{"compound": "AgMgInF6", "space_group": "P42nm", "system": "holes", "method": "HSE06 + spin-orbit coupling", "Seebeck coefficient at 300 K (doping 1e+18 per cm³) [μV/K]": 813, "Seebeck coefficient at 300 K (doping 1e+19 per cm³) [μV/K]": 614, "Seebeck coefficient at 300 K (doping 1e+20 per cm³) [μV/K]": 415, "Seebeck coefficient at 300 K (doping 1e+21 per cm³) [μV/K]": 212}
{"compound": "rhombohedral Ta₂Ru₃Sn₂", "space_group": "R3m", "system": "n-type conduction", "method": "HSE06 + spin-orbit coupling", "Seebeck coefficient at 300 K (doping 1e+18 per cm³) [μV/K]": -452, "Seebeck coefficient at 300 K (doping 1e+19 per cm³) [μV/K]": -259, "Seebeck coefficient at 300 K (doping 1e+20 per cm³) [μV/K]": -97, "Seebeck coefficient at 300 K (doping 1e+21 per cm³) [μV/K]": -28}
{"compound": "monoclinic Ba₂Sr₃CaMg₂Si₄O₁₆", "space_group": "Pm", "system": "n-type conduction", "method": "HSE06 + spin-orbit coupling", "Seebeck coefficient at 300 K (doping 1e+18 per cm³) [μV/K]": -381, "Seebeck coefficient at 300 K (doping 1e+19 per cm³) [μV/K]": -192, "Seebeck coefficient at 300 K (doping 1e+20 per cm³) [μV/K]": -59}
{"compound": "monoclinic LiSrSbS₃", "space_group": "P2₁/c", "system": "holes in the valence band", "method": "HSE06 + spin-orbit coupling", "Seebeck coefficient at 300 K (doping 1e+18 per cm³) [μV/K]": 550, "Seebeck coefficient at 300 K (doping 1e+19 per cm³) [μV/K]": 353, "Seebeck coefficient at 300 K (doping 1e+20 per cm³) [μV/K]": 172, "Seebeck coefficient at 300 K (doping 1e+21 per cm³) [μV/K]": 63}
{"compound": "Ca2(C2O4)Cl2·2H2O", "space_group": "C2/m", "system": "electrons", "method": "r2SCAN + spin-orbit coupling", "Seebeck coefficient at 300 K (doping 1e+18 per cm³) [μV/K]": -695, "Seebeck coefficient at 300 K (doping 1e+19 per cm³) [μV/K]": -497, "Seebeck coefficient at 300 K (doping 1e+20 per cm³) [μV/K]": -299, "Seebeck coefficient at 300 K (doping 1e+21 per cm³) [μV/K]": -110}
{"compound": "pirquitasite (Ag₂ZnSnS₄)", "space_group": "I4̄", "system": "n-type conduction", "method": "HSE06 + spin-orbit coupling", "Seebeck coefficient at 300 K (doping 1e+18 per cm³) [μV/K]": -280, "Seebeck coefficient at 300 K (doping 1e+19 per cm³) [μV/K]": -112, "Seebeck coefficient at 300 K (doping 1e+20 per cm³) [μV/K]": -30}
{"compound": "rhombohedral CsHoS₂", "space_group": "R3̄m", "system": "holes in the valence band", "method": "HSE06", "Seebeck coefficient at 300 K (doping 1e+18 per cm³) [μV/K]": 570, "Seebeck coefficient at 300 K (doping 1e+19 per cm³) [μV/K]": 373, "Seebeck coefficient at 300 K (doping 1e+20 per cm³) [μV/K]": 186, "Seebeck coefficient at 300 K (doping 1e+21 per cm³) [μV/K]": 62}
{"compound": "monoclinic Sr₂SiO₄", "system": "n-type conduction", "method": "HSE06 + spin-orbit coupling", "Seebeck coefficient at 300 K (doping 1e+18 per cm³) [μV/K]": -384, "Seebeck coefficient at 300 K (doping 1e+19 per cm³) [μV/K]": -195, "Seebeck coefficient at 300 K (doping 1e+20 per cm³) [μV/K]": -59}
{"compound": "KTmS2", "space_group": "R-3m", "system": "holes", "method": "HSE06", "Seebeck coefficient at 300 K (doping 1e+18 per cm³) [μV/K]": 563, "Seebeck coefficient at 300 K (doping 1e+19 per cm³) [μV/K]": 366, "Seebeck coefficient at 300 K (doping 1e+20 per cm³) [μV/K]": 182, "Seebeck coefficient at 300 K (doping 1e+21 per cm³) [μV/K]": 43}
{"compound": "hexagonal Li₃As", "space_group": "P6₃/mmc", "system": "holes in the valence band", "method": "r2SCAN + spin-orbit coupling", "remark": "The undoped crystal's own electrons and holes change the coefficient by 10 μV/K or more up to 10¹⁸ per cm³ at 900 K, and the second set's often at heavier doping and lower temperature too. Those values hang on the gap, and on giving electrons and holes the same relaxation time. r2SCAN usually makes a gap too narrow. HSE06 gives these bands a gap of 1.08 eV", "Seebeck coefficient at 300 K (doping 1e+18 per cm³) [μV/K]": 457, "Seebeck coefficient at 300 K (doping 1e+19 per cm³) [μV/K]": 266, "Seebeck coefficient at 300 K (doping 1e+20 per cm³) [μV/K]": 120, "Seebeck coefficient at 300 K (doping 1e+21 per cm³) [μV/K]": 48}
{"compound": "monoclinic Rb₂ZnI₄", "space_group": "P2₁/m", "system": "holes in the valence band", "method": "HSE06 + spin-orbit coupling", "Seebeck coefficient at 300 K (doping 1e+18 per cm³) [μV/K]": 525, "Seebeck coefficient at 300 K (doping 1e+19 per cm³) [μV/K]": 329, "Seebeck coefficient at 300 K (doping 1e+20 per cm³) [μV/K]": 155, "Seebeck coefficient at 300 K (doping 1e+21 per cm³) [μV/K]": 58}
{"compound": "rhombohedral ZnSnO₃", "space_group": "R3̄c", "system": "n-type conduction", "method": "r2SCAN + spin-orbit coupling", "Seebeck coefficient at 300 K (doping 1e+18 per cm³) [μV/K]": -296, "Seebeck coefficient at 300 K (doping 1e+19 per cm³) [μV/K]": -123, "Seebeck coefficient at 300 K (doping 1e+20 per cm³) [μV/K]": -32}